Simulation summary

PET-OMAD-S (machine-learned potential) run on ZnSc4As4S (space group R3m) (remark: without LO-TO splitting) finished: top zone-centre optical mode = 367 cm^-1
DFT (r2SCAN) run on TiPdGe (space group Pnma), -1% biaxial strain in the (100) plane finished: density of states within about 0.4 eV of the Fermi energy = 0.393 states/eV per atom, strain-induced change in total energy = 2.940 meV per atom, average of the two in-plane principal stresses (tension taken as positive) = -2.992 GPa